Within BEEF-vdW + harmonic transition-state theory on rescaled rev-vdW-DF2 geometries and vibrations, outward diffusion of F at the Mo(111) surface (the most weakly bound atom of an adsorbed layer of 5.8 F atoms/nm² (3 per cell), with the others left on the surface, from its most stable site up to 2.15 Å deep to that on the surface) (remark: not checked against measurements; a lower route may have been missed) is found to have a log10 of the rate coefficient in 1/s at 200 °C of 10.7, a log10 of the rate coefficient in 1/s at 300 °C of 11.1 and a log10 of the rate coefficient in 1/s at 400 °C of 11.3.
Within transition-state theory on r2SCAN+rVV10, the reaction Ge-Ge + H2S → Ge-SH + H-Ge of one molecule with one Ge-Ge bond in GeSe glass (at one 2.72 Å bond picked as typical, with the attacked Ge bonded to 2 Se and 1 Ge, and the leaving Ge to 2 Se and 2 Ge at angles of 114°, 115° and 127° to the bond) (remark: not checked against measurements; a learned potential made the glass; other bonds change too; may be several orders of magnitude too high; no tunnelling or back reaction) is found to have a lg k at 25 °C (rate constant k in s⁻¹, reactant molecule already beside the bond) of 9.3.
F diffusing outward at the Pd(111) surface (1.7 F atoms/nm², from its most stable site 2.15 to 4.3 Å deep to that on the surface) was studied in rev-vdW-DF2 + harmonic transition-state theory (remark: not checked against measurements; a host atom moved far off its site; the saddle leads to a state with a displaced host atom), where its log10 of the rate coefficient in 1/s at 200 °C equals 3.9, its log10 of the rate coefficient in 1/s at 300 °C equals 5.4 and its log10 of the rate coefficient in 1/s at 400 °C equals 6.4.
inward diffusion of H at the Si-terminated Mo3Si(110) surface (the most weakly bound atom of an adsorbed layer of 10.3 H atoms/nm² (7 per cell), with the others left on the surface, from its most stable site up to 2.15 Å deep to that 2.15 to 4.3 Å deep, no tunneling) was studied in r2SCAN+rVV10 + harmonic transition-state theory on rescaled rev-vdW-DF2 geometries and vibrations (remark: not checked against measurements), where its log10 of the rate coefficient in 1/s at 200 °C equals 4.4, its log10 of the rate coefficient in 1/s at 300 °C equals 6.0 and its log10 of the rate coefficient in 1/s at 400 °C equals 7.1.
The reaction Al-O + HBr → Al-Br + H-O of one molecule with one Al-O bond in Al3O3N glass (at one 1.84 Å bond picked as typical, with the attacked Al bonded to 4 O and 1 N, and the leaving O to 3 Al at angles of 95° and 122° to the bond) was studied in transition-state theory on r2SCAN+rVV10 (remark: not checked against measurements; a learned potential made the glass; other bonds change too; may be several orders of magnitude too high; the search is unsure in glasses with a metal; the attacked bond doesn't fully break; no tunnelling or back reaction), where its lg k at 25 °C (rate constant k in s⁻¹, reactant molecule already beside the bond) equals 6.5 and its log10 of the reaction rate per bond in s⁻¹ at 25 °C, in equilibrium with the gas at 1 bar equals -68.5.
Within transition-state theory on r2SCAN+rVV10, the reaction In-O + NH3 → In-NH2 + H-O of one molecule with one In-O bond in amorphous In2O3 (at one 2.24 Å bond picked as typical, with the attacked In bonded to 6 O, and the leaving O to 4 In at angles of 99°, 100° and 103° to the bond) (remark: not checked against measurements; a learned potential made the glass; other bonds change too; may be several orders of magnitude too high; the search is unsure in glasses with a metal; includes the molecule's move from another atom, where it may react more easily; rough, as the saddle's unstable mode wasn't resolved; the attacked bond doesn't fully break; no tunnelling or back reaction) is found to have a lg k at 25 °C (rate constant k in s⁻¹, reactant molecule already beside the bond) of -1.9.
Within RPBE + harmonic transition-state theory on rescaled rev-vdW-DF2 geometries and vibrations, outward diffusion of Cl at the Al-terminated γ-TiAl(110) surface (indices of the four-atom cell, 1.5 Cl atoms/nm², from its most stable site up to 2.15 Å deep to that on the surface) (remark: not checked against measurements; metastable, as a structure with a displaced host atom lies lower; the saddle leads to a state with a displaced host atom) is found to have a log10 of the rate coefficient in 1/s at 200 °C of 11.6, a log10 of the rate coefficient in 1/s at 300 °C of 11.8 and a log10 of the rate coefficient in 1/s at 400 °C of 12.1.
H diffusion into the Si-terminated TaSi2(10-12) surface (the most weakly bound atom of an adsorbed layer of 9.8 H atoms/nm² (10 per cell), with the others left on the surface, from its most stable site on the surface to that up to 2.15 Å deep, no tunneling) was studied in rev-vdW-DF2 + harmonic transition-state theory (remark: not checked against measurements; metastable, as a structure with another adatom moved lies lower), where its log10 of the rate coefficient in 1/s at 200 °C equals 0.9, its log10 of the rate coefficient in 1/s at 300 °C equals 3.0 and its log10 of the rate coefficient in 1/s at 400 °C equals 4.6.
outward B diffusion at stepped Rh(211) (1.4 B atoms/nm², from its most stable site up to 2.15 Å deep to that on the surface) was studied in BEEF-vdW + harmonic transition-state theory on rescaled rev-vdW-DF2 geometries and vibrations (remark: not checked against measurements), where its log10 of the rate coefficient in 1/s at 200 °C equals 7.8, its log10 of the rate coefficient in 1/s at 300 °C equals 8.8 and its log10 of the rate coefficient in 1/s at 400 °C equals 9.4.
Within RPBE + harmonic transition-state theory on rescaled rev-vdW-DF2 geometries and vibrations, inward diffusion of H at the W(100) surface (1.2 H atoms/nm², from its most stable site on the surface to that up to 2.15 Å deep, no tunneling) (remark: the same calculation in rev-vdW-DF2 missed its lab check) is found to have a log10 of the rate coefficient in 1/s at 200 °C of -5.6, a log10 of the rate coefficient in 1/s at 300 °C of -2.3 and a log10 of the rate coefficient in 1/s at 400 °C of 0.0.
Within rev-vdW-DF2 + harmonic transition-state theory, O diffusing outward at the Pt(111) surface (the most weakly bound atom of an adsorbed layer of 10.6 O atoms/nm² (5 per cell), with the others left on the surface, from its most stable site up to 2.15 Å deep to that on the surface) (remark: not checked against measurements; the layer reconstructs the surface, and other reconstructions may be lower) is found to have a log10 of the rate coefficient in 1/s at 200 °C of 3.4, a log10 of the rate coefficient in 1/s at 300 °C of 5.1 and a log10 of the rate coefficient in 1/s at 400 °C of 6.3.
Within BEEF-vdW + harmonic transition-state theory on rescaled rev-vdW-DF2 geometries and vibrations, outward diffusion of O at the Al/Rh-terminated RhAl(110) surface (1.3 O atoms/nm², from its most stable site 2.15 to 4.3 Å deep to that up to 2.15 Å deep) (remark: not checked against measurements) is found to have a log10 of the rate coefficient in 1/s at 200 °C of 11.7, a log10 of the rate coefficient in 1/s at 300 °C of 12.0 and a log10 of the rate coefficient in 1/s at 400 °C of 12.2.
The reaction Si-N + H2 → Si-H + H-N of one molecule with one Si-N bond in amorphous Hf2Si2O5N2 (at one 1.74 Å bond picked as typical, with the attacked Si bonded to 1 O and 3 N, and the leaving N to 2 Si and 1 Hf at angles of 91° and 138° to the bond) was studied in transition-state theory on r2SCAN+rVV10 (remark: not checked against measurements; a learned potential made the glass; other bonds change too; the search is unsure in glasses with a metal; the attacked bond doesn't fully break; no tunnelling or back reaction), where its lg k at 400 °C (rate constant k in s⁻¹, reactant molecule already beside the bond) equals -9.1, its log10 of the reaction rate per bond in s⁻¹ at 400 °C, in equilibrium with the gas at 1 bar equals -13.5, its lg k at 900 °C (rate constant k in s⁻¹, reactant molecule already beside the bond) equals -0.2 and its log10 of the reaction rate per bond in s⁻¹ at 900 °C, in equilibrium with the gas at 1 bar equals -5.0.
outward N diffusion at stepped Ru(10-15) (the most weakly bound atom of an adsorbed layer of 4.9 N atoms/nm² (5 per cell), with the others left on the surface, from its most stable site up to 2.15 Å deep to that on the surface) was studied in BEEF-vdW + harmonic transition-state theory on rescaled rev-vdW-DF2 geometries and vibrations (remark: not checked against measurements; a lower route may have been missed), where its log10 of the rate coefficient in 1/s at 200 °C equals 9.0, its log10 of the rate coefficient in 1/s at 300 °C equals 9.7 and its log10 of the rate coefficient in 1/s at 400 °C equals 10.3.